Computed values

solid Cu(C10H12NO)2 (C10H12NO has SMILES CC(C)N=c1cccccc1[O-]), P41212 molecular crystal, primitive cell of 4 formula units by rev-vdW-DF2 => mean bond length ⟨d(Cu–O)⟩ 1.965 Å, mean bond length ⟨d(Cu–N)⟩ 1.928 Å, shortest intermolecular nitrogen–hydrogen contact distance 2.61 Å, shortest intermolecular carbon–hydrogen contact distance 2.75 Å, shortest intermolecular C···C distance 3.41 Å, shortest intermolecular copper–carbon contact distance 3.81 Å